DFT results

Q: What does r²SCAN give for a Ga atom (bonded to 4 O; 3.16 Å from the defect) at an O vacancy holding one H (charge +1; as H on metal; the missing O was bonded to 2 In, 1 Ga and 1 Zn; nearest metals Ga at 1.7 Å, Zn at 2.0 Å, In at 2.6 Å, In at 2.9 Å and Ga at 3.2 Å) in low-density non-crystalline InGaZnO4 (mass density 5.53 g/cm³) (remark: such values missed their lab check; a learned potential made the glass)?
A: The nuclear quadrupole coupling constant C_Q of ⁷¹Ga is -27.6 MHz and the EFG asymmetry parameter η is 0.74.